Simulation summary

| Compound | Space group | Case | Theory | Remark | Bulk modulus [GPa] |
|---|---|---|---|---|---|
| Au5Sc | P-62m, no. 189 | - | DFT-PBEsol | - | 153 |
| CaAg3Al2 | Cmmm | - | DFT-PBEsol | - | 84 |
| SnCrO2 | P63/mmc, no. 194 | - | DFT-HSE06 | - | 152 |
| CuHf | Pmma, no. 51 | - | DFT-PBEsol | - | 138 |
| Ga2Cu2Se3S | C2, no. 5 | - | DFT-PBEsol | - | 74 |
| Ca2Li2Br5Cl | P1, no. 1 | - | DFT-PBEsol | - | 25 |
| NbZr2HfN4 | Pmmm, no. 47 | - | DFT-PBEsol | - | 285 |
| InTa3 | P4/mmm, no. 123 | - | DFT-PBEsol | - | 170 |
| Al8Zr3Y | P3m1, no. 156 | - | DFT-PBEsol | - | 109 |
| RuCuW4Ta4 | Cmmm, no. 65 | - | DFT-PBEsol | - | 263 |
| Zn2RuY3 | P4/mmm, no. 123 | - | HISS | - | 76 |
| CrTaSiC3 | P3m1, no. 156 | - | PET-OMat-S (machine-learned potential) | - | 159 |
| Sn3Sr2O8 | C2/m, no. 12 | - | B3LYP | - | 108 |
| Au2ZrHf | Pmmm, no. 47 | - | PET-OMAD-S (machine-learned potential) | - | 138 |
| SrCa3S4 | Cmmm | - | BEEF-vdW | - | 52 |
| Ga2Al3As5 | R3m, no. 160 | - | GFN1-xTB (tight binding) | - | 62 |
| Na3PTe4 | I-43m | - | DFT-PBEsol | - | 19 |
| Ir4LaSr | F-43m, no. 216 | - | DFT-PBEsol | - | 181 |
| HfSi3CGe3 | Pmm2, no. 25 | - | MACE-MPA-0 (machine-learned potential) | - | 84 |
| Cs2OsO2F4 | C2/m | - | DFT-PBEsol | - | 22 |
| Al3Co2Mn | P4/mmm, no. 123 | - | PET-OMat-S (machine-learned potential) | - | 158 |
| Tl2CuAgS4 | I-42m, no. 121 | - | DFT-PBEsol | - | 62 |
| IrHfGe2 | P4/nmm, no. 129 | - | DFT-HSE06 | - | 148 |
| CuInGa4Se8 | P-42m | - | PET-OMAD-S (machine-learned potential) | - | 40 |
| GeSn9 | R3m, no. 160 | - | GFN1-xTB (tight binding) | - | 59 |
| CTiV | P-3m1, no. 164 | 2 + 2 superlattice | GFN1-xTB (tight binding) | - | 162 |
| Pd5Ni | P4/mmm | - | PET-OMat-S (machine-learned potential) | - | 164 |
| TiRuHfSi2 | I-4m2, no. 119 | - | DFT-HSE06 | - | 185 |
| FeRuSc2 | P4/mmm, no. 123 | - | DFT-HSE06 | doubtful | 112 |
| Sc2O2Se | P-3m1, no. 164 | - | PET-OMAD-S (machine-learned potential) | - | 134 |
| WV4Hf | F-43m, no. 216 | - | PET-OMat-S (machine-learned potential) | - | 173 |
| TiAg2Cl6 | R-3, no. 148 | - | DFT-PBEsol | - | 18 |